{"formula": "LaRhGe", "sg": "P63/mmc", "case": "(11-20) surface, 8.5 Å film", "xc": "HSEsol", "remark": "doubtful: it includes the strain energy of another functional's geometry", "surface formation energy [J/m²]": 1.31}
{"formula": "CaNiAl", "sg": "#57", "case": "(010)-oriented surface, 7.5 Å film", "xc": "DFT (LDA)", "theoretical E_g [eV]": 0.00}
{"formula": "CaTlTeI", "case": "Br_I in a sheet, 1 in 9", "xc": "DFT-HSE06", "theoretical largest gap near E_F [eV]": 3.008, "theoretical occupied-unoccupied gap [eV]": 3.008}
{"formula": "Hf2FeIr2CuGa2", "sg": "#115", "case": "neutral V_Fe, 32-atom cell", "xc": "DFT-r2SCAN", "density of states within about 0.4 eV of the Fermi energy [states/eV per atom]": 0.474, "spin polarisation in the vicinity of the Fermi level [%]": -2.11, "cell spin magnetic moment [μB]": 3.596, "maximum spin magnetic moment on a single atom [μB]": 2.214}
{"formula": "ordered Hf0.6Zr0.4Se1.2Te0.8", "sg": "#156", "case": "neutral V_Zr (site 2 of 2), 45-atom cell, from the pure elements", "xc": "r²SCAN+D3(BJ)+SOC", "remark": "doubtful: it includes the strain energy of another functional's geometry", "formation energy [eV]": 5.15}
{"formula": "CaYPt4In2", "sg": "#187", "xc": "DFT-PBEsol", "density of states within about 0.4 eV of the Fermi energy [states/eV per atom]": 0.443}
{"formula": "lutetium pyrogermanate", "sg": "#12", "xc": "DFT-PBEsol", "compression modulus [GPa]": 136}
{"formula": "delta-WN", "sg": "P-6m2", "case": "Mg substituting for W, 1 in 18", "xc": "DFT-PBEsol", "substitution energy E_sub [eV]": -2.75}
{"formula": "ordered Hf0.25Zr0.5Ti0.25S2", "sg": "#6", "case": "sheet, 1 layer", "xc": "r²SCAN+D3(BJ)", "ionisation energy [eV]": 6.59}
{"formula": "Cs4MgAsP", "sg": "#160", "xc": "PBEsol+D3(BJ)", "theoretical E_g [eV]": 0.41}
{"formula": "ordered AlAs0.5Sb0.5", "sg": "#156", "case": "(11-20)-oriented surface, 8.3 Å film", "xc": "DFT (LDA)", "ionisation energy [eV]": 5.34}
{"formula": "Rb2Ag2GeS4", "sg": "#15", "case": "Na_Ag (site 1 of 2), 1 in 8", "xc": "DFT-HSE06", "theoretical largest gap near E_F [eV]": 3.015, "theoretical occupied-unoccupied gap [eV]": 3.015}
{"formula": "HfSnSe2Te2", "sg": "C2/m", "case": "(100) surface, 18.6 Å film", "xc": "DFT-r2SCAN", "remark": "doubtful: it includes the strain energy of another functional's geometry", "surface formation energy [J/m²]": 0.01}
{"formula": "NaZnHgGaO4", "sg": "#82", "xc": "DFT-PBEsol", "crystal density [g/cm^3]": 6.428, "nearest-neighbor distance averaged over all atoms [angstrom]": 1.979, "cell length a [angstrom]": 5.081, "length of lattice vector c [angstrom]": 8.460, "mean Hg–neighbor distance (4 nearest neighbors) [angstrom]": 2.270, "mean Zn–neighbor distance (4 nearest neighbors) [angstrom]": 1.965}
{"formula": "NiHfAs2", "sg": "#129", "case": "(100)-oriented surface, 5.7 Å film", "xc": "PBEsol+DMFT", "largest persistent d-electron local moment in the paramagnet [μB]": 0.096, "largest instantaneous d-shell magnetic moment [μB]": 1.019, "m*/m_band": 1.166}
{"formula": "nickel oxide", "sg": "#166", "case": "Mn_Ni, 1 in 14", "xc": "DFT-r2SCAN", "cell spin magnetic moment [μB]": 3, "maximum spin magnetic moment on a single atom [μB]": 4.229}
{"formula": "LaY6LuSi8", "sg": "Cm", "xc": "PET-OMat-S (machine-learned potential)", "formation energy [eV per atom]": -0.81}
{"formula": "TiSn3S4Se4", "sg": "#6", "case": "Bi_Sn (site 3 of 3), 1 in 6", "xc": "r²SCAN+D3(BJ)", "cell length a [angstrom]": 6.460, "length of lattice vector b [angstrom]": 3.705, "length of lattice vector c [angstrom]": 12.09, "average nearest-neighbor distance at the 6-coordinate dopant site [angstrom]": 2.745, "atomic volume change ΔΩ/Ω_0 [%]": 1.515}
{"formula": "Ag2TeI4", "sg": "I4/m", "case": "(100) surface, 8.0 Å film", "xc": "DFT-r2SCAN", "EA [eV]": 4.72}
{"formula": "RuCo3Ge3Si", "sg": "R3", "case": "neutral Ru-on-Ge antisite, 32-atom cell", "xc": "DFT-PBEsol", "average displacement of first-nearest-neighbor atoms away from the defect site [angstrom]": -0.015, "largest displacement magnitude among host-lattice atoms [angstrom]": 0.281}
{"formula": "Fe2Co2Al7", "sg": "#12", "case": "Pt_Fe, 1 in 6", "xc": "DFT-r2SCAN", "density of states within about 0.4 eV of the Fermi energy [states/eV per atom]": 0.384, "spin polarisation in the vicinity of the Fermi level [%]": -23.08, "cell spin magnetic moment [μB]": 11.39, "maximum spin magnetic moment on a single atom [μB]": 1.925}
{"formula": "HfNi2Si2", "sg": "#139", "case": "Sb_Ni, 1 in 10", "xc": "r²SCAN+rVV10", "density of states within about 0.4 eV of the Fermi energy [states/eV per atom]": 0.365}
{"formula": "AgPSe", "sg": "#62", "case": "(100)-oriented surface, 18.4 Å film", "xc": "DFT-PBEsol", "WF [eV]": 4.56}
{"formula": "Ag2HgSiS3Te", "sg": "#8", "case": "(010)-oriented surface, 7.9 Å film", "xc": "PET-MAD-S 1.6 (machine-learned potential)", "surface formation energy [J/m²]": 0.23}
{"formula": "Pt2NiCu3", "sg": "I41/amd", "xc": "DFT-r2SCAN", "cell length a [angstrom]": 3.714, "length of lattice vector c [angstrom]": 22.06, "crystal density [g/cm^3]": 13.96, "nearest-neighbor distance averaged over all atoms [angstrom]": 2.569, "minimum atomic pair distance r_min [angstrom]": 2.559}
{"formula": "SnTeS4", "sg": "#31", "case": "sheet, 3 layers", "xc": "HISS", "theoretical E_g [eV]": 1.51}
{"formula": "Sc3BiTe2", "sg": "#139", "case": "(110)-oriented surface, 11.7 Å film", "xc": "r²SCAN+D3(BJ)-ATM", "WF [eV]": 3.55}
{"formula": "In2GeTe", "sg": "#122", "case": "(110)-oriented surface, 4.5 Å film", "xc": "DFT-HSE06", "surface formation energy [J/m²]": 0.35}
{"formula": "ordered PtS0.75Se1.25", "case": "neutral V_S (site 2 of 3) in a sheet, 36-atom cell, from the pure elements", "xc": "PET-OMAD-S (machine-learned potential)", "formation energy [eV]": 2.05}
{"formula": "TaIr", "sg": "I41/amd", "case": "(001) surface, 10.4 Å film", "xc": "DFT-HSE06", "theoretical E_g [eV]": 0.00}
{"formula": "Na4Ag2PSb", "sg": "Amm2", "case": "Si substituting for Sb, 1 in 4", "xc": "DFT (LDA)", "remark": "doubtful: the moment doesn't fit the electron count, so bands are partly filled on this k-mesh", "cell spin magnetic moment [μB]": 0.776, "maximum spin magnetic moment on a single atom [μB]": 0.390}
{"formula": "ScCuSe2", "sg": "P3m1", "xc": "r²SCAN+SOC", "remark": "doubtful: it includes the strain energy of another functional's geometry", "formation energy [eV per atom]": -1.29}